| compound | space group | case | theory | IP [eV] |
|---|---|---|---|---|
| Tl<sub>2</sub>BaTe<sub>2</sub> | #166 | (0001) surface plane | r²SCAN | 4.01 |
| MnTi2S6 | C2/m | (001) surface | r²SCAN | 6.03 |
| brownmillerite Sr2In2O5 | Ima2 | (010) surface | r²SCAN | 5.71 |
| In<sub>2</sub>Ti<sub>2</sub>O<sub>7</sub> | #12 | (111) surface plane | r²SCAN | 7.09 |
| AlSbO<sub>3</sub> | #148 | (0001) surface plane | r2SCAN+rVV10 | 5.40 |
| Sc<sub>3</sub>AlO<sub>6</sub> | #206 | (111) surface plane | r²SCAN | 6.37 |
| Mg2NCl | R-3m | (0001) surface | r²SCAN | 5.84 |
| Ti<sub>3</sub>SnO<sub>8</sub> | #65 | (100) surface plane | r²SCAN | 7.67 |
| CuAlSnS4 | Imma | (001) surface | r²SCAN | 5.90 |
| In3AlN4 | I-42m | (102) surface | r²SCAN | 5.38 |
| C<sub>7</sub>H<sub>4</sub>OClF | #14 | (10-1) surface plane | r2SCAN+rVV10 | 6.82 |
| Mg<sub>5</sub>Se<sub>4</sub>S | #71 | (105) surface plane | r²SCAN | 5.64 |
| Sr2AuN | Cmcm | (001) surface | r²SCAN | 2.91 |
| strontium metaniobate | #15 | (001) surface plane | r²SCAN | 7.10 |
| aluminium niobate | #12 | (201) surface plane | r²SCAN | 7.35 |
| SbSiSe<sub>3</sub> | #148 | (0001) surface plane | r2SCAN+rVV10 | 5.40 |